First-principles data

Within AM05, the (1 0 1) scheelite LuVO4 surface (4.5 Å thick layer) is found to have an ionization potential of 6.8 eV. Within PBEsol+D3(BJ), a two-dimensional (2D) nanosheet of monoclinic BiTe2 in C2/m (3-layer slab) is found to have an ionization potential of 4.5 eV. Within HSE06, a neutral Ti-on-Zr antisite (TiZr) in a sheet of ordered Zr0.5Ti0.5I2 (supercell size: 36 atoms) is found to have an ionization potential of 4.5 eV. As measured, CuI (F-43m) has an ionisation energy of 6 eV (photoemission threshold). A two-dimensional (2D) nanosheet of β-CuI in P-3m1 (1-layer) was studied in HSE06+D3, where its ionization potential equals 5.6 eV.